According to DFT-r2SCAN, Nb$_6$VCu (space group #139) has a field gradient Vzz (V) of -4.63 ×10²¹ V/m², a field gradient's asymmetry (V) of 0.08, a quadrupole coupling size (V) of 5.82 MHz, a highest NQR line (V) of 1.25 MHz, a field gradient Vzz (Cu) of 1.12 ×10²¹ V/m² and a field gradient's asymmetry (Cu) of 0.07.
At the DFT-r2SCAN level, RuTaO$_4$ (space group #109) shows a field gradient Vzz (Ru) of 7.96 ×10²¹ V/m², a field gradient's asymmetry (Ru) of 0.46, a quadrupole coupling size (Ru) of 88.5 MHz, a highest NQR line (Ru) of 25.6 MHz, a field gradient Vzz (Ta) of -13.8 ×10²¹ V/m² and a field gradient's asymmetry (Ta) of 0.47.
At the r²SCAN+rVV10 level, K$_2$Ag$_2$CaCl$_6$ (space group #12) shows a field gradient Vzz (K) of -0.56 ×10²¹ V/m², a field gradient's asymmetry (K) of 0.43, a quadrupole coupling size (K) of 0.816 MHz, a highest NQR line (K) of 0.420 MHz, a field gradient Vzz (Ag) of 13.1 ×10²¹ V/m² and a field gradient's asymmetry (Ag) of 0.62.
At the DFT-r2SCAN level, La$_2$Pt$_4$Ga$_3$As (space group #115) shows a field gradient Vzz (La) of -4.21 ×10²¹ V/m², a field gradient's asymmetry (La) of 0.70, a quadrupole coupling size (La) of 21.0 MHz, a highest NQR line (La) of 4.27 MHz, a field gradient Vzz (As) of -6.13 ×10²¹ V/m² and a field gradient's asymmetry (As) of 0.00.
At the r²SCAN+rVV10 level, KYMgBr6 (space group P-31c) shows a field gradient Vzz (Mg) of -0.114 ×10²¹ V/m², a field gradient's asymmetry (Mg) of 0.00, a quadrupole coupling size (Mg) of 0.547 MHz, a highest NQR line (Mg) of 0.164 MHz, a field gradient Vzz (Br) of -10.2 ×10²¹ V/m² and a field gradient's asymmetry (Br) of 0.28.
According to DFT-r2SCAN, Zr$_3$Fe$_2$Zn$_3$ (space group #189) has a field gradient Vzz (Zr) of 9.19 ×10²¹ V/m², a field gradient's asymmetry (Zr) of 0.05, a quadrupole coupling size (Zr) of 39.1 MHz, a highest NQR line (Zr) of 11.7 MHz, a field gradient Vzz (Fe) of 0.69 ×10²¹ V/m² and a field gradient's asymmetry (Fe) of 0.00.
At the r²SCAN+rVV10 level, K$_2$CdBiH (space group #11) shows a field gradient Vzz (Cd) of 7.16 ×10²¹ V/m², a field gradient's asymmetry (Cd) of 0.75, a field gradient Vzz (Bi) of 21.5 ×10²¹ V/m², a field gradient's asymmetry (Bi) of 0.81, a quadrupole coupling size (Bi) of 219 MHz and a highest NQR line (Bi) of 34.5 MHz.
At the DFT-r2SCAN level, LaPtIn (space group #189) shows a field gradient Vzz (La) of -4.26 ×10²¹ V/m², a field gradient's asymmetry (La) of 0.81, a quadrupole coupling size (La) of 21.2 MHz, a highest NQR line (La) of 4.23 MHz, a field gradient Vzz (In) of -1.44 ×10²¹ V/m² and a field gradient's asymmetry (In) of 0.28.
According to DFT-r2SCAN, RbPN$_2$ (space group #15) has a field gradient Vzz (Rb) of 4.30 ×10²¹ V/m², a field gradient's asymmetry (Rb) of 0.35, a quadrupole coupling size (Rb) of 13.9 MHz, a highest NQR line (Rb) of 7.09 MHz, a field gradient Vzz (P) of -1.16 ×10²¹ V/m² and a field gradient's asymmetry (P) of 0.41.
At the r²SCAN+rVV10 level, SbI5Cl6 (space group P-1) shows a field gradient Vzz (Sb) of 9.43 ×10²¹ V/m², a field gradient's asymmetry (Sb) of 0.53, a quadrupole coupling size (Sb) of 124 MHz and a highest NQR line (Sb) of 35.4 MHz.
According to DFT-r2SCAN, La$_2$Pd$_2$Cu (space group #71) has a field gradient Vzz (La) of -6.07 ×10²¹ V/m², a field gradient's asymmetry (La) of 0.97, a quadrupole coupling size (La) of 30.2 MHz, a highest NQR line (La) of 5.82 MHz, a field gradient Vzz (Pd) of 15.7 ×10²¹ V/m² and a field gradient's asymmetry (Pd) of 0.27.
At the r²SCAN+rVV10 level, TlPb$_5$Cl$_{11}$ (space group #12) shows a field gradient Vzz (Tl) of 2.72 ×10²¹ V/m² and a field gradient's asymmetry (Tl) of 0.74.